Si (Fd-3m), interstitial Mo at the 90° Shockley partial, Burgers vector 1/6⟨112⟩, line along ⟨110⟩, glide plane (111), core structure: glide set, with the single-period reconstruction, one defect per 15.4 Å of line
functional: r²SCAN
dNN(Mo), bulk, q = 0: 2.44 Å
Löwdin charge of Mo in the bulk, charge state 0: 0.10 e
defect-induced volume change upon relaxation in the bulk, charge 0: 3.0 Å³